Crystal & Space group & Case & Theory & Remark & Result \\
\hline
trigonal ordered Hf0.5Ti0.5Te2 & P-3m1 & neutral Te vacancy (VTe) (site 1 of 4), periodic cell with 36 atoms & rev-vdW-DF2 & - & density of states N(E) averaged over approximately EF ± 0.4 eV 0.524 states/eV per atom \\
tetragonal Co5Fe2Ti & I4/mmm & - & r2SCAN & doubtful & density of states N(E) averaged over approximately EF ± 0.4 eV 0.716 states/eV per atom; spin polarization ratio near the Fermi energy -21.56 %; max. atomic spin moment ms 3.056 Bohr magnetons \\
orthorhombic Sn2CaO3 & Pnma & - & SevenNet-0+D3(BJ) (machine-learned potential) & without LO-TO splitting & ω_max(Γ) 502 cm-1 \\
tetragonal In3PtBa (100) surface & P4/nmm & 7.2 Å thin film & r2SCAN & - & work function φ 3.67 eV \\
Al4Ir2Mn & - & (0001) film, ≈13-Å-thick layer with the outermost Al substituted by Ga, indices in the ordered crystal's lattice basis & PBEsol & - & calculated band gap Eg 0.00 eV \\
orthorhombic ZrKF5 (100) surface & Immm & 10.4 Å thin film & PET-MAD-S 1.6 (machine-learned potential) & - & surface formation energy 0.38 J/m2 \\
tetragonal Bi4Sc5Te (110) surface & I4/m & 13.2 Å thin film & r2SCAN+SOC & - & work function φ 3.81 eV \\
monoclinic Al5Cu2RuAgNi & Cm & - & PBEsol & - & density of states N(E) averaged over approximately EF ± 0.4 eV 0.354 states/eV per atom \\
monoclinic SnZn2Au8 (110) surface & C2/m & 7.7 Å thin film & PBEsol & doubtful: the cells may differ in a second way, such as a distortion that only some of them made, so their differences needn't come from the stated change & surface formation energy 0.96 J/m2 \\
Hf4Zr2S3 & P-1 & - & PET-MAD-S 1.6 (machine-learned potential) & - & Voigt–Reuss–Hill shear modulus 70.96 GPa; aggregate Young's modulus Y (VRH) 179.4 GPa; ω_max(Γ) of the simulation cell 374.6 cm-1; mixing enthalpy with respect to P-3m1 Zr2S and P-3m1 Hf2S 5.745 meV/atom; Poisson's ratio (Hill) 0.264; longitudinal sound velocity vl (polycrystalline) 4.876 km s⁻¹ \\
BeCd3Te2Se2 & Cmm2 & - & HSE06 & - & ρ 5.540 g cm⁻³; avg. NN distance rNN 2.485 Å; unit cell dimension a 8.575 Å; b-axis lattice constant 8.723 Å; cell length c 6.087 Å; average distance between each Se atom and its closest neighbour 2.278 Å \\
V2Sn3Se10 & C2/m & sheet, 2 layers & HSE06+D3(BJ) & - & net spin moment 0.19 Bohr magnetons per atom \\